First-principles data

## sodium magnesium aluminum fluoride (NaMg2AlF8) in Cmmm
r²SCAN results
calculated band gap: 7.88 eV

## AsK4Na2Sb in P-6m2
r2SCAN+rVV10 results
calculated band gap: 0.66 eV

## K2(SH)(SeH) in Pm
HSE06 results
calculated band gap: 4.05 eV

## CaCdI4 in C2/m
r2SCAN+rVV10 results
calculated band gap: 2.76 eV

## radium calcium tin oxide (Ra3CaSn2O6) in P-3m1
HSE06 results
calculated band gap: 2.51 eV

## Rh-Ir-Pt compound RhIrPt in I4mm
HSE06 results
calculated band gap: 0.00 eV

## C8H12CaN2O8 in P21/c
HSE06 results
calculated band gap: 5.81 eV

## CrS6Sb2 in C2/m
HSE06 results
calculated band gap: 0.00 eV

## yttrium cobalt platinum oxide (Y2CoPtO6) in P21/c
HSE06 results
calculated band gap: 3.44 eV

## C2H7CuNO6P2 in P21/c
HSE06 results
calculated band gap: 4.40 eV

## sulphotsumoite (Bi3STe2)
HSE06 results
calculated band gap: 0.06 eV

## AsBaLi2P in I4mm
r²SCAN results
calculated band gap: 0.54 eV

## Ca2NiN2 in I4/mmm
GW (G₀W₀@r2SCAN) results
calculated band gap: 1.84 eV

## C3H5KN4O3S in P21/c
HSE06 results
calculated band gap: 5.92 eV

## Ba3NI3 in C2/m
HSE06 results
calculated band gap: 2.74 eV

## rubidium potassium lithium telluride (Rb2KLiTe2) in Ibam
HSE06 results
calculated band gap: 2.85 eV

## europium lutetium selenide (EuLuSe2) in R-3m
HSE06 results
calculated band gap: 0.00 eV

## AsBOV in P4/nmm
r²SCAN results
calculated band gap: 0.00 eV

## cesium iron fluoride (CsFeF3) in C2/c
HSE06 results
calculated band gap: 4.05 eV

## Ba2CaCdCu2O6 in P4/mmm
HSE06 results
calculated band gap: 1.45 eV

## gold indium selenide (AuInSe2) in P42/m
r2SCAN+rVV10 results
calculated band gap: 2.38 eV

## rubidium strontium cadmium sulfide (Rb2SrCd2S4) in C2/m
r2SCAN+rVV10 results
calculated band gap: 2.12 eV

## lanthanum zinc platinum oxide (La2ZnPtO6) in P21/c
GW (G₀W₀@r2SCAN) results
calculated band gap: 3.41 eV

## VIrZn2 in F-43m
r²SCAN results
calculated band gap: 0.33 eV